DFT (LDA) predicts that Sc₂Rh₄Zn₂B (space group I4/mmm) (remark: doubtful: it includes the strain energy of another functional's geometry) has an enthalpy of formation of -0.8 eV atom⁻¹.
LAK predicts that MgAg₅P (space group P4/mmm) (remark: doubtful: it includes the strain energy of another functional's geometry) has an enthalpy of formation of 0.1 eV atom⁻¹.
r²SCAN+rVV10 gives LaAuAl (space group C2/m) (remark: doubtful: it includes the strain energy of another functional's geometry) an enthalpy of formation of -0.7 eV atom⁻¹.
DFT (PBEsol) predicts that Li₃AgLu₄S₈ (space group P-3m1) has an enthalpy of formation of -1.7 eV atom⁻¹.
DFT (r2SCAN) gives CoPd₂Ni₄ (space group R3m) (remark: doubtful: it includes the strain energy of another functional's geometry) an enthalpy of formation of 0.1 eV atom⁻¹.
RPA@r²SCAN gives Hf2NbC2N (space group Imm2) an enthalpy of formation of -1.2 eV atom⁻¹.
DFT (r2SCAN) predicts that Pt₂NiZn (space group I4/mmm) (spins ferromagnetic) has an enthalpy of formation of -0.4 eV atom⁻¹.
BEEF-vdW gives Hf₅Bi₄ (space group I4/m) an enthalpy of formation of -0.1 eV atom⁻¹.
hybrid DFT (HSE06) gives AuGaS₂ (space group I-42d) an enthalpy of formation of -0.4 eV atom⁻¹.
optB88-vdW gives Ni5AuIn2 (space group I4/mmm) (remark: doubtful: it includes the strain energy of another functional's geometry) an enthalpy of formation of 0.0 eV atom⁻¹.
DFT (PBEsol) predicts that CaCuBi (space group P6₃mc) has an enthalpy of formation of -0.5 eV atom⁻¹.
hybrid DFT (HSE06) predicts that Sc₂FeAlC (space group P4/mmm) has an enthalpy of formation of -0.2 eV atom⁻¹.
DFT (PBEsol) predicts that TiTaNbN₃ (space group P3m1) has an enthalpy of formation of -1.4 eV atom⁻¹.
HSE06+D3(BJ) predicts that C₅₀H₅₆F₄N₄S₂ (space group P-1) (remark: doubtful: it includes the strain energy of another functional's geometry) has an enthalpy of formation of -0.1 eV atom⁻¹.
DFT (r2SCAN) gives In₂GaSbAs₄ (space group I-42m) an enthalpy of formation of -0.1 eV atom⁻¹.
hybrid DFT (HSE06) gives RaAg₂SiS₄ (space group I222) an enthalpy of formation of -1.0 eV atom⁻¹.
hybrid DFT (HSE06) predicts that In₂AlN₂As (space group P3m1) (remark: doubtful: it includes the strain energy of another functional's geometry) has an enthalpy of formation of -0.2 eV atom⁻¹.
DFT (r2SCAN) predicts that EuCuSBr (space group P4/nmm) (remark: doubtful: it includes the strain energy of another functional's geometry) has an enthalpy of formation of -1.4 eV atom⁻¹.
DFT (r2SCAN) predicts that Ba₆NiAu (space group P-31c) has an enthalpy of formation of -0.2 eV atom⁻¹.
hybrid DFT (HSE06) predicts that Hf₄NiPd₇Al₄ (space group P-43m) has an enthalpy of formation of -0.9 eV atom⁻¹.
BLYP gives Mo₂IrCo (space group P4/mmm) (remark: doubtful: it includes the strain energy of another functional's geometry) an enthalpy of formation of -0.1 eV atom⁻¹.
RPA@r²SCAN gives LiZn2GaO4 (space group I-42m) (remark: doubtful: it includes the strain energy of another functional's geometry) an enthalpy of formation of -2.0 eV atom⁻¹.
DFT (PBEsol) gives Zr₂ZnN (space group Cmcm) an enthalpy of formation of -1.1 eV atom⁻¹.
DFT (r2SCAN) predicts that Hg₆S₂SeTe₃ (space group Pmmm) has an enthalpy of formation of 0.0 eV atom⁻¹.